DFT results

- SnGe3Si6 [Imm2], -3% biaxial strain in the (100) plane: DFT (r2SCAN) a-axis lattice constant 4.040 Å, unit-cell parameter b 3.847 Å, c-axis lattice parameter 27.29 Å, mass density 3.955 g/cc, average nearest-neighbor distance ⟨dNN⟩ 2.371 Å, shortest Ge–neighbor distance in the first coordination shell 2.357 Å
- tetragonal CdZnSe2 [P-4m2, tetragonal]: DFT (r2SCAN) a-axis lattice constant 4.147 Å, c-axis lattice parameter 5.967 Å, mass density 5.431 g/cc, average nearest-neighbor distance ⟨dNN⟩ 2.515 Å, shortest Se–neighbor distance in the first coordination shell 2.473 Å, distance from Se to its farthest first-shell neighbor 2.641 Å
- monoclinic Ag2InGaSe2Te2 [C2, monoclinic], +2% equibiaxial strain in (001): hybrid DFT (HSE06) a-axis lattice constant 9.064 Å, unit-cell parameter b 12.19 Å, c-axis lattice parameter 6.223 Å, mass density 5.581 g/cc, average nearest-neighbor distance ⟨dNN⟩ 2.598 Å, shortest Se–neighbor distance in the first coordination shell 2.464 Å
- tetragonal BaHgAsH [P4/nmm, tetragonal]: DFT (PBEsol) a-axis lattice constant 4.529 Å, c-axis lattice parameter 8.428 Å, mass density 7.949 g/cc, average nearest-neighbor distance ⟨dNN⟩ 2.714 Å
- LiAgAl2S4 [I-4]: DFT (r2SCAN) a-axis lattice constant 5.652 Å, c-axis lattice parameter 10.28 Å, mass density 3.003 g/cc, average nearest-neighbor distance ⟨dNN⟩ 2.320 Å
- VMnIrNi [Pmmm], -1% uniaxial strain along [100]: DFT (r2SCAN) (remark: doubtful) a-axis lattice constant 3.668 Å, unit-cell parameter b 3.636 Å, c-axis lattice parameter 3.821 Å, mass density 11.63 g/cc, average nearest-neighbor distance ⟨dNN⟩ 2.582 Å, shortest Ir–neighbor distance in the first coordination shell 2.582 Å
- orthorhombic Al6PAs5 [C222, orthorhombic], +1.5% equibiaxial strain in (001): DFT (r2SCAN) a-axis lattice constant 5.726 Å, unit-cell parameter b 17.18 Å, c-axis lattice parameter 5.560 Å, mass density 3.446 g/cc, average nearest-neighbor distance ⟨dNN⟩ 2.439 Å, shortest Al–neighbor distance in the first coordination shell 2.404 Å
- orthorhombic In4NAs3 [Amm2, orthorhombic]: DFT (r2SCAN) a-axis lattice constant 4.108 Å, unit-cell parameter b 8.279 Å, c-axis lattice parameter 11.68 Å, mass density 5.836 g/cc, average nearest-neighbor distance ⟨dNN⟩ 2.413 Å
- monoclinic Zn2Si2PAs3 [C2, monoclinic], +2% equibiaxial strain in (001): DFT (r2SCAN) a-axis lattice constant 12.36 Å, unit-cell parameter b 5.668 Å, c-axis lattice parameter 5.478 Å, mass density 4.306 g/cc, average nearest-neighbor distance ⟨dNN⟩ 2.349 Å, shortest P–neighbor distance in the first coordination shell 2.296 Å
- SrCu2Ga [C2/m]: DFT (PBEsol) a-axis lattice constant 7.308 Å, unit-cell parameter b 4.219 Å, c-axis lattice parameter 5.785 Å, mass density 5.831 g/cc, average nearest-neighbor distance ⟨dNN⟩ 2.589 Å, lattice parameter β (conventional cell) 114.7 °
- CoAsO4 [C2/m], at 2 GPa: r²SCAN+D3(BJ) a-axis lattice constant 9.930 Å, unit-cell parameter b 2.817 Å, c-axis lattice parameter 4.828 Å, mass density 5.538 g/cc, average nearest-neighbor distance ⟨dNN⟩ 1.846 Å, shortest Co–neighbor distance in the first coordination shell 1.890 Å
- orthorhombic ScMoB2 [Amm2, orthorhombic]: DFT (r2SCAN) a-axis lattice constant 3.107 Å, unit-cell parameter b 3.257 Å, c-axis lattice parameter 9.017 Å, mass density 5.915 g/cc, average nearest-neighbor distance ⟨dNN⟩ 2.098 Å
- orthorhombic Cu2In4BiSbTe4 [C222, orthorhombic]: DFT (r2SCAN) a-axis lattice constant 6.407 Å, unit-cell parameter b 19.00 Å, c-axis lattice parameter 6.408 Å, mass density 6.078 g/cc, average nearest-neighbor distance ⟨dNN⟩ 2.719 Å
- PtSeTe [C2/m]: r²SCAN+D3(BJ) a-axis lattice constant 12.54 Å, unit-cell parameter b 3.891 Å, c-axis lattice parameter 6.703 Å, mass density 9.591 g/cc, average nearest-neighbor distance ⟨dNN⟩ 2.577 Å, lattice parameter β (conventional cell) 121.7 °
- calcite LuBO3 [R-3c, rhombohedral]: DFT (r2SCAN) a-axis lattice constant 4.928 Å, c-axis lattice parameter 16.17 Å, mass density 6.846 g/cc, average nearest-neighbor distance ⟨dNN⟩ 1.552 Å, mean interatomic distance between lutetium and its 6 nearest neighbouring atoms 2.239 Å; vs measured: a = 4.91, c = 16.21 Å (calcite, 298 K); LuBO3 (phase not stated): density = 6.9 g/cm³
- Cs5AuO2Se [P4/mmm]: DFT (r2SCAN) a-axis lattice constant 5.899 Å, c-axis lattice parameter 9.699 Å, mass density 4.784 g/cc, average nearest-neighbor distance ⟨dNN⟩ 2.734 Å, average distance from O to the nearest atom 2.003 Å